Simulation summary

Heusler NbCo2Al | r2SCAN+SOC | magnetic moment per atom: 0.5 μB/atom [measured: saturation moment per atom 0.338 μB (at 4.2 or 5 K)]
Ba1 Mn1 O6 Sr1 Te1 (F-43m) | WC (remark: not the ground state) | magnetic moment per atom: 0.5 μB/atom